Simulation summary

According to DFT (LDA), HfZn2GeO6 (space group R3) (remark: doubtful: it includes the strain energy of another functional's geometry) has an enthalpy of mixing ΔH_mix from the R-3 end members ZnGeO3 and ZnHfO3 of 33.86 meV per atom.